Calculated properties

Formula & Case & Functional & Remark & Calculated largest spacing between adjacent energy levels near the Fermi level [eV] & Calculated energy separation between the highest filled and lowest empty states [eV] & Total spin moment per cell [μ_B] & Maximum local spin moment [μ_B] \\
\hline
pyrite-type GeN2 & chlorine replacing germanium, 1 out of 8 & HSE06 & doubtful: the moment doesn't fit the electron count, so bands are partly filled on this k-mesh & 1.055 & 0.000 & 0.750 & 0.293 \\